DFT results

## Pd8Al (space group I4/mmm), (001) surface, 3.9 Å film
vdW-DF results
average DOS within approximately ±0.2 eV of the Fermi level: 1.332 states/eV per atom

## AsNbO4 (space group P-1), neutral Nb-on-As antisite, 36-atom cell
r²SCAN+D3(BJ) results
average outward breathing displacement of the defect's nearest neighbours: -0.071 Å
largest displacement of a host atom: 1.169 Å

## Sc3Rh7P4 (space group C2/m), neutral Rh vacancy (site 2 of 4), 28-atom cell, from the pure elements
PET-MAD-S 1.6 (machine-learned potential) results
ΔEf: 1.94 eV

## ZrTiMo2C4 (space group C2/m), (010) surface, 7.7 Å film
SevenNet-l3i5 (machine-learned potential) results
E_surf: 2.62 J/m2